1. theta-aluminium oxide, (100) surface plane, 11.6 Å film: PBEsol (remark: doubtful: it includes the strain energy of another functional's geometry) surface energy per unit area 1.0 J/m^2; vs expt.: Al2O3 (phase not stated): mean surface energy = 0.905 J/m² (face)
2. TiSiN2O (space group Cc), (010) surface, 5.8 Å film: r²SCAN (remark: doubtful: it includes the strain energy of another functional's geometry) surface energy per unit area 1.7 J/m^2
3. LiMg2Ga (space group Fm-3m), (110) surface, 4.6 Å film: r²SCAN (remark: doubtful: it includes the strain energy of another functional's geometry) surface energy per unit area 0.7 J/m^2
4. rock-salt lead(II) telluride, (001) surface plane, 12.9 Å film: LAK (remark: doubtful: it includes the strain energy of another functional's geometry) surface energy per unit area 0.2 J/m^2
5. orthorhombic nickel monogermanide, (001) surface plane, 11.5 Å film: PET-OMAD-S (machine-learned potential) surface energy per unit area 1.5 J/m^2
6. CuPt-ordered In2PAs (space group R3m), (11-20) surface, 8.4 Å film: PBE+D4 (remark: doubtful: it includes the strain energy of another functional's geometry) surface energy per unit area 0.7 J/m^2
7. InGaS2 (space group Pmn21), (100) surface, 7.5 Å film: rev-vdW-DF2 (remark: doubtful: it includes the strain energy of another functional's geometry) surface energy per unit area 0.6 J/m^2
8. clinocervantite (antimony(III,V) oxide), (001) surface plane, 9.1 Å film: rSCAN (remark: doubtful: it includes the strain energy of another functional's geometry) surface energy per unit area 1.8 J/m^2
9. InAl₂PAs₂ (space group Imm2, orthorhombic), (100) surface plane, 4.1 Å film: PBE+D4 (remark: doubtful: it includes the strain energy of another functional's geometry) surface energy per unit area 0.8 J/m^2
10. alpha-LiAlO2 (space group R-3m), (11-20) surface, 4.2 Å film: PBE surface energy per unit area 2.1 J/m^2
11. ordered CdS₀.₅Se₀.₅ (space group Pmn2₁, orthorhombic), (100) surface plane, 4.2 Å film: LDA surface energy per unit area 0.4 J/m^2
12. barium monosilicide (space group Cmcm, orthorhombic), (001) surface plane, 12.5 Å film: MACE-MPA-0 (machine-learned potential) surface energy per unit area 0.5 J/m^2
13. ordered Hf₀.₅Zr₀.₅C (space group R3̄m, rhombohedral), (101̄0) surface plane, 3.8 Å film: PBE (remark: doubtful: it includes the strain energy of another functional's geometry) surface energy per unit area 2.8 J/m^2
14. Al₃P₂As (space group Imm2, orthorhombic), (100) surface plane, 5.8 Å film: SevenNet-0 (machine-learned potential) surface energy per unit area 0.8 J/m^2
15. chromium tetraboride (space group Immm, orthorhombic), (110) surface plane, 9.7 Å film: MACE-MPA-0 (machine-learned potential) surface energy per unit area 2.4 J/m^2
16. indium metal (space group Im3̄m, cubic), (110) surface plane, 10.8 Å film: PBE+D3 (remark: doubtful: it includes the strain energy of another functional's geometry) surface energy per unit area 0.5 J/m^2; vs expt.: In (I4/mmm): mean surface energy = 0.6 J/m²
17. Ni2Si (space group Fm-3m), (110) surface, 5.6 Å film: r²SCAN (remark: doubtful: it includes the strain energy of another functional's geometry) surface energy per unit area 1.7 J/m^2
18. cadmium metal (space group I4/mmm, tetragonal), (110) surface plane, 13.6 Å film: r²SCAN surface energy per unit area 0.3 J/m^2; vs expt.: Cd (phase not stated): mean surface energy = 0.67 J/m² (573 K)
19. ordered Ba₀.₅Ca₀.₅F₂ (space group R3̄m, rhombohedral), (112̄0) surface plane, 8.4 Å film: PW91 (remark: doubtful: it includes the strain energy of another functional's geometry) surface energy per unit area 0.5 J/m^2
20. ordered Cd₀.₅Hg₀.₅S (space group P3m1, trigonal), (112̄0) surface plane, 6.2 Å film: PBEsol surface energy per unit area 0.3 J/m^2
21. zinc-blende indium(III) nitride, (110) surface plane, 5.4 Å film: PBE surface energy per unit area 1.3 J/m^2
22. ordered NiGe₀.₅Si₀.₅ (space group Pmc2₁, orthorhombic), (010) surface plane, 5.6 Å film: LDA surface energy per unit area 2.4 J/m^2
23. GaAlB₂N₄ (space group Cm, monoclinic), (010) surface plane, 4.2 Å film: PBEsol surface energy per unit area 1.6 J/m^2
24. ZrTiO4 (space group I-4m2), (100) surface, 7.8 Å film: MACE-MPA-0 (machine-learned potential) surface energy per unit area 0.5 J/m^2